Q: What does DFT (r2SCAN) give for tetragonal ordered Sr0.5Ca2.5Mg2 (space group P4/mmm)?
A: The mean net atomic charge of Sr from Bader analysis is 0.80 e, the mean net atomic charge of Ca from Bader analysis is 0.95 e and the mean net atomic charge of Mg from Bader analysis is -1.38 e.

Task: estimate the DFT (r2SCAN) result for orthorhombic YMgNi10 (space group Pmmm).
Answer: mean net atomic charge of Y from Bader analysis 1.74 e, mean net atomic charge of Mg from Bader analysis 1.63 e and mean net atomic charge of Ni from Bader analysis -0.34 e

Task: estimate the DFT (r2SCAN) result for orthorhombic Y6Ni2Ru (space group Immm).
Answer: mean net atomic charge of Y from Bader analysis 1.17 e, mean net atomic charge of Ni from Bader analysis -1.80 e and mean net atomic charge of Ru from Bader analysis -2.89 e

Task: estimate the DFT (r2SCAN) result for tetragonal Na3AmF8 (space group I4/mmm).
Answer: mean net atomic charge of Na from Bader analysis 0.91 e, mean net atomic charge of Am from Bader analysis 2.86 e and mean net atomic charge of F from Bader analysis -0.70 e

Task: estimate the DFT (r2SCAN) result for Sc4Rh5Ga (space group P4/mmm).
Answer: mean net atomic charge of Sc from Bader analysis 1.57 e, mean net atomic charge of Rh from Bader analysis -1.35 e and mean net atomic charge of Ga from Bader analysis 0.47 e

Q: What does r2SCAN+rVV10 give for rhombohedral Rb3Y3PuTe8 (space group R-3m)?
A: The mean net atomic charge of Rb from Bader analysis is 0.79 e, the mean net atomic charge of Y from Bader analysis is 1.87 e, the mean net atomic charge of Pu from Bader analysis is 1.64 e and the mean net atomic charge of Te from Bader analysis is -1.20 e.

Q: What does DFT (r2SCAN) give for tetragonal KNaSeO4 (space group I-4)?
A: The mean net atomic charge of K from Bader analysis is 0.89 e, the mean net atomic charge of Na from Bader analysis is 0.90 e, the mean net atomic charge of Se from Bader analysis is 2.95 e and the mean net atomic charge of O from Bader analysis is -1.19 e.

Q: What does DFT (r2SCAN) give for trigonal Ti4CAs2P (space group P-3m1)?
A: The mean net atomic charge of Ti from Bader analysis is 1.54 e, the mean net atomic charge of C from Bader analysis is -2.00 e, the mean net atomic charge of As from Bader analysis is -1.27 e and the mean net atomic charge of P from Bader analysis is -1.62 e.